Calculated properties

Crystal; Case; Functional; Remark; Vacuum-referenced VBM of the slab's upper half [eV]; LUMO level of the upper half of the slab relative to vacuum [eV]
fluorinated anatase TiO2(001), with 4.7 terminal F per nm², after adsorbing 0.8 HF per nm²; 1.28 nm² cell; r2SCAN+rVV10; a rebuilt layer, which a real surface needn't reach; -8.68; -5.85
4H-SiC(0001), with one H on each top Si atom, after replacing 3.1 H per nm² by I; 0.98 nm² cell; r2SCAN+rVV10; "on the hexagonally stacked one of this polytype's two terraces; this method missed its lab check on level shifts"; -6.66; -3.60